crystal, space group, case, measured, method, result
Ru2Cu, P-6m2, on the lattice of Ru2Rh, -, rSCAN, net moment 0.2 μB/atom
VInSbF6, #143, +2% biaxial strain in the (0001) plane, -, HSE06, calculated band gap 2.6 eV
ScLiSe2, #164, -, -, vdW-DF3-opt2, energy of formation -1.7 eV/atom
cubic BaZrO3, Pm-3m, +3% shear strain between [110] and [001], "unstrained BaZrO3 (cubic perovskite, Pm-3m): band gap = 5.3 eV", HISS+SOC, calculated band gap 5.3 eV